formula & functional & Eckart tunneling factor at the highest transition state (100 °C) & Eckart tunneling factor at the highest transition state (200 °C) & Eckart tunneling factor at the highest transition state (300 °C) & Eckart tunneling factor at the highest transition state (400 °C) \\
\hline
the gas-phase protolysis NbF5 + CH3SH → Nb(CH3S)F4 + HF & ωB97M-V//ωB97X-D3(BJ) & 1 & 1 & 1 & 1 \\